First-principles data

crystal & space group & functional & remark & energy of mixing ΔE_mix (reference states: LaGa2 and YGa2, both in space group P6/mmm) [meV per atom] \\
\hline
LaY2Ga6 & R-3m & AM05 & doubtful: it includes the strain energy of another functional's geometry & 9.692 \\